Simulation summary

Formula; System; Method; Remark; Reaction energy per molecule (from the uncoated surface and the gas, negative if favourable) [eV]; Work function of the uncoated surface [eV]
Cu(111) (clean surface); ordered monolayer of the carboxylic acid C13H26O2 (R-COOH → RCOO* + ½ H2, R = dodecyl), 3.64 molecules per nm², 1 per cell; r2SCAN+rVV10 on rev-vdW-DF2 geometries; not checked against measurements; -1.74; 4.95